One Kr atom in densified amorphous SiO2 (at one cell's bottleneck, in a ring of 9 Si and 9 O atoms, centred 1.43 Å from the nearest atom of the undisturbed glass, closest contact Kr to O 2.59 Å, at the transition state) was studied in r²SCAN+rVV10 (remark: the glass is a bond-switching model), where its net Bader charge of the krypton atom equals 0.02 e, its maximum host-atom displacement equals 1.27 Å and its glass strain energy equals 2.13 eV. One Kr atom in a-SiOCN (11 at.% H, Si₄₀O₄₀N₁₈C₁₀H₁₄ supercell) (TS at the diffusion bottleneck of one supercell, ring containing 9 Si, 6 N and 3 O, centred 1.64 Å from the nearest atom of the undistorted network, closest approach Kr···H 2.42 Å) was studied in r²SCAN+rVV10 (remark: the glass is a bond-switching model), where its net Bader charge of the krypton atom equals 0.00 e, its maximum host-atom displacement equals 0.93 Å and its glass strain energy equals 0.59 eV. One Kr atom in a-C:H (36 at.% H, C₉₆H₅₄) (transition state at the bottleneck of one cell, ring of 17 C atoms, centered 1.51 Å from the nearest atom of the unperturbed glass, shortest contact Kr–H 2.21 Å) was studied in r²SCAN+rVV10 (remark: the glass is a bond-switching model), where its net Bader charge of the krypton atom equals 0.02 e, its maximum host-atom displacement equals 0.83 Å and its glass strain energy equals 1.46 eV.